{"compound": "(010)-oriented C1 Hf4 N1 surface", "space_group": "Cmmm, No. 65", "system": "11.3 Å film", "method": "DFT-PBEsol", "mean density of states in a window of roughly ±0.2 eV centred on E_F [states/eV per atom]": 0.733}
{"compound": "Ti5Se8", "space_group": "C2/m", "system": "neutral Ti vacancy (site 2 of 3), 26-atom cell", "method": "rev-vdW-DF2", "mean density of states in a window of roughly ±0.4 eV centred on E_F [states/eV per atom]": 0.512}
{"compound": "(110)-oriented Ca1 Ga1 Pd1 Sr1 surface", "space_group": "Amm2, No. 38", "system": "10.7 Å film", "method": "DFT (LDA)", "remark": "doubtful: it includes the strain energy of another functional's geometry", "specific surface energy [J/m^2]": 0.8}
{"compound": "(10-10)-oriented Al1 Cu1 Lu1 surface", "space_group": "P-62m, No. 189", "system": "12.1 Å film", "method": "DFT-PBEsol", "WF [eV]": 3.5}
{"compound": "O5 Si1 Sr3", "space_group": "P4/ncc, No. 130", "system": "Sr-site Ag (AgSr) (6-fold site), 1 in 12", "method": "DFT-r2SCAN", "a-axis lattice constant [Å]": 6.923, "lattice constant c [Å]": 10.81, "average bond length at the dopant site (6 nearest neighbors) [Å]": 2.540, "ΔV_atom/V_atom [%]": -0.832}
{"compound": "(001)-oriented Ag2 Mg4 Sr1 surface", "space_group": "P42/mnm, No. 136", "system": "9.1 Å film", "method": "DFT-HSE06", "remark": "doubtful: it includes the strain energy of another functional's geometry", "specific surface energy [J/m^2]": 0.8}
{"compound": "HfPdCuGa", "space_group": "F-43m", "system": "(110) surface, 8.8 Å film", "method": "DFT (LDA)", "mean density of states in a window of roughly ±0.2 eV centred on E_F [states/eV per atom]": 0.610}
{"compound": "As2 Cu1 Se1", "space_group": "P3m1, No. 156", "system": "ultrathin sheet, 1 layer", "method": "HSE06+D3(BJ)", "calculated band-gap energy [eV]": 0.0}
{"compound": "Cd5 Mg3 S8", "space_group": "R3m, No. 160", "method": "DFT-HSE06", "calculated widest band gap in the vicinity of the Fermi level [eV]": 2.677, "calculated HOMO-LUMO gap [eV]": 2.677}
{"compound": "(110)-oriented Ni5 Sc4 Zr1 surface", "space_group": "P4/mmm, No. 123", "system": "6.6 Å film", "method": "DFT-HSE06", "WF [eV]": 3.5}
{"compound": "RbNa4I5", "space_group": "C2/m", "method": "r²SCAN-L", "calculated band-gap energy [eV]": 4.1}
{"compound": "As2 Cu6 P1 S7", "space_group": "Cc, No. 9", "system": "middle pair", "method": "DFT-r2SCAN", "mean density of states in a window of roughly ±0.4 eV centred on E_F [states/eV per atom]": 0.326, "pair association energy (negative favors association) [eV]": -0.004}
{"compound": "(10-10)-oriented Al3 Ge2 Hf3 Pt1 surface", "space_group": "P-62m, No. 189", "system": "5.9 Å film", "method": "SG4", "mean density of states in a window of roughly ±0.2 eV centred on E_F [states/eV per atom]": 0.625}
{"compound": "(001)-oriented tetragonal Cs2AgF4 surface", "system": "14.4 Å film", "method": "DFT (LDA)", "specific surface energy [J/m^2]": 0.2}
{"compound": "C15 TiCo2", "space_group": "Fd-3m", "system": "Ge substituting for Ti, 1 in 8", "method": "DFT-PBEsol", "energy of substitution [eV]": 0.9}
{"compound": "Cd8 S5 Se1 Te2", "space_group": "Pmm2, No. 25", "system": "Te-site P (PTe), 1 in 4", "method": "HLE16", "calculated HOMO-LUMO gap [eV]": 0.000}
{"compound": "Mg1 Se2 Zn1", "space_group": "I-42d, No. 122", "method": "DFT-HSE06", "E_f [eV atom⁻¹]": -1.1}
{"compound": "As1 Ba2 N1 Zn1", "space_group": "P21/m, No. 11", "system": "Zn-site Cu (CuZn), 1 in 8", "method": "AM05", "remark": "doubtful: it includes the strain energy of another functional's geometry", "energy of substitution [eV]": 0.8}
{"compound": "Al3 Co1 Sn2 Zr3", "space_group": "P-62m, No. 189", "method": "DFT-r2SCAN", "E_f [eV atom⁻¹]": -0.5}
{"compound": "Pd4Au4Bi", "system": "(100) film, about 9 Å thick (on the ordered crystal's own axes), with Cu for the outermost Au", "method": "DFT-HSE06", "WF [eV]": 4.3}
{"compound": "(11-20)-oriented Ir1 La1 Ni2 surface", "space_group": "R3m, No. 160", "system": "4.2 Å film", "method": "PBEsol+DMFT", "largest persistent d-electron local moment in the paramagnet [Bohr magnetons]": 0.500, "largest instantaneous d-electron local moment [Bohr magnetons]": 1.052, "m*/m_band": 2.054}
{"compound": "Ag1 Cu4 Ti1", "space_group": "F-43m, No. 216", "method": "DFT-PBEsol", "mean density of states in a window of roughly ±0.4 eV centred on E_F [states/eV per atom]": 0.601}
{"compound": "Pd5Ag4Zn", "space_group": "P4/mmm", "system": "(110) surface, 6.0 Å film", "method": "rev-vdW-DF2", "remark": "doubtful: it includes the strain energy of another functional's geometry", "specific surface energy [J/m^2]": 1.5}
{"compound": "Rh2 Ti1", "space_group": "Pnma, No. 62", "method": "HSE12s", "mean density of states in a window of roughly ±0.4 eV centred on E_F [states/eV per atom]": 0.422}